DFT results

## Sc₆Sb₅Te in C2/m, (010) face, 12.3 Å thick
r²SCAN results
specific surface energy: 1.18 J m-2

## MgCd₂Te₃ in Cmc2₁, (110) face, 13.5 Å thick
HSE06 results
specific surface energy: 0.25 J m-2